Computed values

r2SCAN ΔSCF on HSE06 geometries run on Al2O3 on cation-terminated In0.5Ga0.5As(001), As atom (bonded to 1 Si at 2.52 Å, 1 Ga at 2.59 Å and 2 In at 2.63 to 2.67 Å; bonded to the added Si; 1.9 Å into the In0.5Ga0.5As from the interface) at a Ga dangling bond (backed by two As and one O) with Si in place of the Ga (charge +1; spin moment 1 μB; 0.5 Å into the In0.5Ga0.5As from the interface) in a stack (remark: atoms' shifts narrowly missed their lab check; one small model of the interface; the alloy is an ordered stand-in; the mean of any spin-split line; the defect has rebonded away from its first site) finished: As 3d XPS chemical shift relative to the average binding energy inside defect-free In₀.₅Ga₀.₅As = 0.62 eV